[SOGGA11] CdHg2Cu2Te5 in R3m: formation energy = -0.15 eV per atom